the Cd₅SSe₂Te₂ (010) surface [Cm] (6.6 Å slab) was studied in HISS, where its calculated band gap equals 2.60 eV.
the CsO₄Br (001) surface [I4₁/amd] (11.1 Å slab) was studied in hybrid DFT (HSE06), where its calculated band gap equals 5.94 eV.
Within DFT (PBEsol), the (101) surface of tetragonal WO3 [P4/ncc] (6.6 Å film) is found to have a calculated band gap of 2.27 eV. In the lab, bulk WO3 (P21/c) shows a band gap of 2.8 eV (approximate).
Within hybrid DFT (HSE06), a thin film exposing the (010) face of CaZr₅N₆ (roughly 15 Å in thickness, a {110} face of the cubic parent, outermost nitrogen substituted with carbon) is found to have a calculated band gap of 0.00 eV.